First-principles data

Formula & Space group & Case & Method & Remark & Result \\
\hline
Mo$_{3}$As & No. 223 & on the lattice of Nb3As & PBEsol+DMFT & - & largest lasting moment of a d shell in the paramagnet 0.106 μB; largest instantaneous moment of a d shell 1.786 μB; mass enhancement of the quasiparticles 1.124 \\
CoW & No. 51 & - & PBEsol+DMFT & - & largest lasting moment of a d shell in the paramagnet 0.147 μB; largest instantaneous moment of a d shell 1.465 μB; mass enhancement of the quasiparticles 1.232 \\
FeBe3 & P4/mmm & - & PBEsol+DMFT & not the ground state & largest lasting moment of a d shell in the paramagnet 0.776 μB; largest instantaneous moment of a d shell 1.671 μB; mass enhancement of the quasiparticles 2.322 \\
monoclinic lithium manganese dioxide & - & - & PBEsol+DMFT & not the ground state & largest lasting moment of a d shell in the paramagnet 3.878 μB; largest instantaneous moment of a d shell 3.957 μB \\